Simulation summary

Y on Ge's site in α-quartz GeO2 (P3121) (charge 0, spin 1/2, about C1 symmetry, nucleus: Ge with 4 O at 1.70 to 1.77 Å, 4.03 Å from the atom with the most spin) was studied in HSE (remark: a lower, rearranged state exists; the isotropic part lacks core polarization), where its ⁷³Ge A-tensor principal component with the smallest absolute value equals 1.16 MHz, its ⁷³Ge A-tensor principal component (second largest in magnitude) equals 1.35 MHz and its largest-magnitude principal value of the ⁷³Ge hyperfine tensor equals 1.42 MHz.